| Compound | Case | Theory | Remark | Result |
|---|---|---|---|---|
| P at the Σ5 (310)[001] symmetric tilt grain boundary in fcc Cu | one solute atom per 0.81 nm² | DFT (r2SCAN) | not checked against measurements | free-surface segregation energy from a substitutional site in bulk Cu (negative if bound) (solute at its most stable site on either fracture surface) -1.63 eV |
| sulfur segregated at the Cu(111)∥N-terminated wz-AlN(000-1) coincidence interface | solute coverage 1 atom per 0.72 nm², 13:9 coincidence cell, 13.9° rotation, AlN strained -2.2% and -2.2% | DFT (r2SCAN) | not checked against measurements; an idealized interface, with no sites tried inside the AlN; the fracture surfaces are metastable; the conductor would break within itself first | free-surface segregation energy from a substitutional site in bulk Cu (negative if bound) (solute on the Cu fracture surface) -2.82 eV |
| interfacial Cl in the Cu(111)/N-TaN(0001) coincidence interface (N-terminated TaN, WC structure type) | solute coverage 1 atom per 0.66 nm², 4:3 coincidence cell, 30° rotation, TaN strained -0.6% and -0.6% | DFT (r2SCAN) | not checked against measurements; an idealized interface, with no sites tried inside the TaN; the fracture surfaces are metastable; the host has moments that may be an artifact | free-surface segregation energy from a substitutional site in bulk Cu (negative if bound) (solute on the TaN fracture surface) -5.39 eV |
| interfacial Ta in the Cu(111)/Si3N4(0001) coincidence interface (beta polymorph of Si3N4) | solute coverage 1 atom per 0.50 nm², 9:1 coincidence cell, 0° rotation, Si3N4 strained -0.3% and -0.3% | DFT (r2SCAN) | not checked against measurements; an idealized interface, with no sites tried inside the Si3N4; the fracture surfaces are metastable; the conductor would break within itself first; includes a transfer of charge that parted faces wouldn't have | free-surface segregation energy from a substitutional site in bulk Cu (negative if bound) (solute on the Si3N4 fracture surface) -1.68 eV |
| titanium at the commensurate interface between Cu(111) and the Ta-terminated (0001) surface of trigonal Ta2N | solute coverage 1 atom per 0.72 nm², 13:9 coincidence cell, 13.9° rotation, Ta2N strained -1.2% and -1.2% | DFT (r2SCAN) | not checked against measurements; an idealized interface, with no sites tried inside the Ta2N; the conductor would break within itself first | free-surface segregation energy from a substitutional site in bulk Cu (negative if bound) (solute on the Cu fracture surface) -0.18 eV |
| Bi at the coincidence interface of Cu(111) with bcc Ta(110) | one solute atom per 0.78 nm², matched at 14:10 surface cells, rotated by 10.2°, Ta strained by 3.1% and -2.7% | DFT (r2SCAN) | not checked against measurements; an idealized interface, with no sites tried inside the Ta; the conductor would break within itself first | free-surface segregation energy from a substitutional site in bulk Cu (negative if bound) (solute on the Cu fracture surface) -2.76 eV |
| Cl solute at the CSL-matched Cu(111)‖Ru(0001) interface | one solute atom per 0.72 nm², with Ru strained -2.7% and -2.7% to fit a 13:12 surface-cell match at 16.1° rotation | DFT (r2SCAN) | not checked against measurements; an idealized interface, with no sites tried inside the Ru; the conductor would break within itself first | free-surface segregation energy from a substitutional site in bulk Cu (negative if bound) (solute on the Ru fracture surface) -4.05 eV |
| interfacial S in the Cu(111)/SiO2(0001) coincidence interface (crystalline SiO2, α-quartz structure, O-terminated) | solute coverage 1 atom per 0.66 nm², 4:1 coincidence cell, 0° rotation, SiO2 strained 2.8% and 2.8% | DFT (r2SCAN) | not checked against measurements; an idealized interface, with no sites tried inside the SiO2; the conductor would break within itself first; the bare oxygen-rich face may have a lower form | free-surface segregation energy from a substitutional site in bulk Cu (negative if bound) (solute on the Cu fracture surface) -2.80 eV |
| Pd at the coincidence interface of Cu(111) with N-terminated TiN(111) | one solute atom per 0.66 nm², matched at 4:3 surface cells, rotated by 30°, TiN strained by -2.4% and -2.4% | DFT (r2SCAN) | not checked against measurements; an idealized interface, with no sites tried inside the TiN | free-surface segregation energy from a substitutional site in bulk Cu (negative if bound) (solute on the Cu fracture surface) -0.19 eV |
| Pd at the coincidence-lattice interface between Cu(111) and Si-terminated 3C-SiC(111) | solute coverage 1 atom per 0.72 nm², 13:9 coincidence cell, 13.9° rotation, SiC strained -1.4% and -1.4% | DFT (r2SCAN) | not checked against measurements; an idealized interface, with no sites tried inside the SiC; the conductor would break within itself first | free-surface segregation energy from a substitutional site in bulk Cu (negative if bound) (solute on the Cu fracture surface) -0.18 eV |